DFT results

SiOCH, modeled as methylated amorphous SiO2 with 2.8 Si-CH3 and 1.4 OH per nm², reaction O-H* + Ru(EtCp)2 → O-Ru(EtCp)* + EtCpH (Ru(EtCp)2 = bis(ethylcyclopentadienyl)ruthenium) at a full inhibitor layer of butanoic acid (bound by nPrCOOH + OH* → C4H7O2* + H2O; 0.7 per nm²), 1.45 nm² cell
functional: r2SCAN+rVV10
remark: one patch of a glass that a learned potential made; the slab may have a lower form
reacting H-C distance at the transition state: 1.35 Å
reacting Ru-O distance at the transition state: 2.15 Å
reacting O-H distance at the transition state: 1.26 Å
reacting Ru-C distance at the transition state (shortest of 5): 2.18 Å
reacting Ru-C distance at the transition state (longest of 5): 3.00 Å